At the DFT (PBEsol) level, Ba2O6SnZr in Fm-3m, #225 (pressure: 1.5 GPa) shows an a-axis length of 8.276 Å, a theoretical density of 6.804 g/cm^3, a mean nearest-neighbor separation of 2.237 Å and an average distance from the Sn site to its 6 nearest neighbors of 2.063 Å.